| Compound | Space group | System | Theory | Result |
|---|---|---|---|---|
| Sn₂Cu₃Ag₃ | Pmm2 | -1% (001) biaxial strain | GGA-PBE | density of states within about 0.2 eV of the Fermi level 0.270 states/eV per atom |
| CdTlAg₄La₂ | P4/mmm | under +3.6% shear between [001] and [110] | GGA-PBE | density of states within about 0.2 eV of the Fermi level 0.697 states/eV per atom; energy relative to the unstrained cell 1.517 meV/atom; shear stress 0.512 GPa |